Calculations on CoNi2Pd2 [R3m] with PBEsol yield a density of states within about 0.2 eV of the Fermi energy of 1.328 states/eV per atom, a spin polarization near EF of -71.65 % and a largest local magnetic moment (spin contribution) of 1.864 μ_B.
Calculations on tetragonal SbAl2PAs2 [I-4m2, No. 119] (at 2 GPa) with TPSS yield a density of states within about 0.2 eV of the Fermi energy of 0.337 states/eV per atom.
Calculations on tetragonal Fe-Rh-Al compound Fe2RhAl [P4/mmm, No. 123] with revPBE yield a density of states within about 0.2 eV of the Fermi energy of 0.719 states/eV per atom, a Fermi-surface average of vF of 2.954 10⁵ m/s, a spin polarization near EF of 42.94 % and a largest local magnetic moment (spin contribution) of 2.123 μ_B.
With r²SCAN, we obtain for cubic LuRu3C (lutetium ruthenium carbide) [Pm-3m, No. 221] a density of states within about 0.2 eV of the Fermi energy of 0.558 states/eV per atom.
Calculations on tetragonal Hf-Tl-Al-Bi compound HfTlAlBi2 [P-4m2, No. 115] with rSCAN yield a density of states within about 0.2 eV of the Fermi energy of 0.620 states/eV per atom.
With PBEsol, we obtain for tetragonal SbCoS3 [P4mm, No. 99] (at 7.5 GPa) a density of states within about 0.2 eV of the Fermi energy of 0.705 states/eV per atom.
Calculations on HfTiV2Si4 [Pm] (+1.5% shear strain between [100] and [010]) with PBE yield a density of states within about 0.2 eV of the Fermi energy of 0.622 states/eV per atom.
Calculations on hexagonal AlBC [P-6m2, No. 187] with r²SCAN yield a density of states within about 0.2 eV of the Fermi energy of 0.161 states/eV per atom and a Fermi-surface average of vF of 10.78 10⁵ m/s.